At the PW91 level, the (110) face of cubic strontium fluoride [Fm3̄m, #225] (10.2 Å thin film) shows a calculated energy band gap of 5.56 eV.
According to DFT (PBEsol), Cl substituting for Se in a sheet of Al2TeSe (1 in 9) has a unit-cell parameter a of 3.901 Å, a separation of the outermost nuclei along the surface normal of 5.083 Å, a mean distance between the dopant and its 3 nearest neighbours of 2.592 Å and a ΔA_atom/A_atom of 0.220 %.
At the rev-vdW-DF2 level, a manganese-on-nickel substitution in Ni₂SbTe₂ [P6₃/mmc, #194] (dopant: Mn, 25%) shows a density of states within about 0.4 eV of the Fermi energy of 0.611 states/eV per atom, a degree of spin polarisation around EF of -8.59 %, a M_tot per cell of 3.032 Bohr magnetons and a maximum site-projected spin moment of 3.009 Bohr magnetons.
According to DFT (PBE), Ga₂AlAsSb₂ [Imm2, #44] has a unit-cell parameter a of 4.288 Å, a unit cell dimension b of 4.299 Å, a unit cell dimension c of 18.10 Å, a density of 4.826 g/cm³, a mean NN distance of 2.603 Å and a shortest interatomic distance of 2.535 Å.